| Compound | Case | Method | Remark | Result |
|---|---|---|---|---|
| vertical heterostructure of bottom MoSe₂ (AbA), middle WSe₂ (CaC) and top WSe₂ (AcA) monolayers | registry given bottom first, anions in caps, strained to a shared lattice constant a | rev-vdW-DF2 | not checked against measurements | spacing between the facing atomic planes of layers 1 and 2 (from the bottom) 3.165 Å; spacing between the facing atomic planes of layers 2 and 3 (from the bottom) 3.175 Å |
| bare Cu(111) | tetrakis(dimethylamido)hafnium adsorbed on a full inhibitor layer of methanesulfonic acid (bound by MeSO3H → CH3SO3* + ½ H2; 5.4 per nm²), less one molecule per cell,, 1.48 nm² cell, gas at 10 Pa | transition-state theory on rev-vdW-DF2//r2SCAN+rVV10 | not checked against measurements; the inhibitors move aside, over an unknown barrier; the reference layer relaxed to a lower form; with estimated vibrations | log10 of the equilibrium fractional coverage by the intact molecule, ignoring reactions (250 °C) -8.8 |
| amorphous multicomponent oxide with In, Ga and Zn cations in a mole ratio of 5:1:6 | Zn atom (bonded to 4 O; 3.56 Å from the defect) at an O vacancy holding one H (charge +1; as H on metal; the missing O was bonded to 1 In, 1 Ga and 2 Zn; nearest metals Zn at 1.9 Å, In at 2.0 Å, Ga at 2.9 Å, Zn at 3.5 Å and Zn at 3.6 Å) | LAK on r2SCAN geometries | such values missed their lab check; a learned potential made the glass; includes a lasting rearrangement of the glass | quadrupole coupling C_Q of ⁶⁷Zn 34.7 MHz |
| a bilayer of H-MoSTe (S-Mo-Te from the bottom) on MoSe2 in AbA BaB stacking | sites lettered from the bottom, anions in capitals, strained to a common lattice | optB86b-vdW | not checked against measurements | valence band maximum relative to the vacuum above -3.912 eV; conduction band minimum relative to the vacuum above -3.479 eV |
| amorphous multicomponent oxide with In, Ga and Zn cations in a mole ratio of 3:2:1 | metal atom (of those within 4 Å) whose 1s level changes most at interstitial H (charge +1) | r2SCAN ΔSCF | not checked against measurements; a learned potential made the glass | scatter (1σ) of the core-level Ga 2p binding-energy shift (over 4 sites where that is Ga) 0.34 eV |
| gas-phase reaction between MoO₂Cl₂ and H₂ yielding the addition product Mo(OH)₂Cl₂ | - | ωB97M-V//ωB97X-D3(BJ) | not checked against measurements | reaction enthalpy at 298 K -10.2 kJ/mol; Gibbs energy of reaction at 100 °C and 1 bar 22.6 kJ/mol; Gibbs energy of reaction at 200 °C and 1 bar 31.8 kJ/mol; Gibbs energy of reaction at 300 °C and 1 bar 41.0 kJ/mol; Gibbs energy of reaction at 400 °C and 1 bar 50.3 kJ/mol |
| non-crystalline InGaZnO₄ | O atom (bonded to 2 In and 1 Zn; 2.61 Å from the defect) at interstitial H (charge -1; as H on metal; nearest metals In at 1.8 Å, In at 2.0 Å, Ga at 3.0 Å, Ga at 3.0 Å and In at 3.1 Å) | HSE06 on r2SCAN geometries | such values missed their lab check; a learned potential made the glass; usually not the lowest form at this charge; includes a lasting rearrangement of the glass | quadrupole coupling C_Q of ¹⁷O 5.73 MHz |
| Al_4 cluster adsorbed on Pt(111) | most favorable adsorption geometry found, cluster unreacted with the surface | DFT-PBEsol | the same calculation in r2SCAN+rVV10 missed its lab check; a larger cell may hold a lower, longer shape; rests on an intact structure that is metastable against reacting with the surface | binding energy per atom against isolated adatoms (positive if bound) -0.09 eV; energy to detach one atom as an isolated adatom -0.17 eV; energy per atom relative to the bulk metal -1.28 eV; binding energy per atom against free atoms (positive if bound) 5.09 eV; energy to split into adsorbed clusters of 2 and 2 atoms -0.17 eV |